DFT results

Crystal	Case	Functional	Remark	Result
amorphous InGaZnO$_4$ cooled from the melt at 270 K/ps	O atom (bonded to 1 In, 1 Ga and 1 Zn; 3.41 Å from the defect) at interstitial H (charge -1; as a hydroxyl; nearest metals Zn at 2.4 Å, Zn at 2.5 Å, Ga at 2.5 Å, Zn at 2.9 Å and Zn at 3.1 Å)	HSE06 on r2SCAN geometries	such values missed their lab check; a learned potential made the glass; metals trap two of the electrons, and in HSE06 such forms are almost never as stable as charge +1	¹⁷O quadrupole coupling C_Q (eQV_zz/h) 4.70 MHz
the reaction Zn(C2H5)* + RuCl4* → Zn(C2H5)Cl* + RuCl3* on Ru(0001)	-	rev-vdW-DF2	this method missed its lab check; DFT didn't follow the whole path; a reactant or product has no intact minimum	E$_{TS}$ − E$_{IS}$, with the reactants adsorbed separately as the initial state 2.91 eV
Sb cluster (n = 6) deposited on α-cristobalite SiO$_2$(101) with 4.9 Q³ (single) silanols per nm²	lowest flat-lying form	r2SCAN+rVV10	the flat form isn't level	d$_{min}$(Sb-Sb) in the cluster 2.67 angstrom; shortest interatomic distance to H in the surface 2.95 angstrom; net atomic charge summed over the cluster, Bader method 0.15 e; Hirshfeld-partitioned net spin moment on the supported cluster 0.0 μB; adhesion energy relative to the free cluster frozen in its supported geometry (positive = bound) 0.82 eV
antipolar Pbca HfO$_2$ (100) slab in vacuum (6 cation layers)	indexed on a 10.0 × 5.2 × 5.0 Å cell, with 2 × (O replaced by NH) on each face per 26 Å² cell	r2SCAN on r2SCAN+rVV10 geometries	not checked against measurements	γ$_{surf}$ (mean of both faces, relative to the crystal and free NH3 and H2O at 0 K) 3.24 J m-2; excess energy over the bulk monoclinic (P21/c) polymorph and free NH$_3$ and H$_2$O molecules at 0 K 929.2 meV per cation; parent bulk phase energy with the monoclinic (P21/c) bulk set to zero 44.1 meV per cation; substitution energy relative to the clean slab, per O replaced by NH, with NH$_3$ as reactant and H$_2$O as by-product (negative if exothermic) 0.922 eV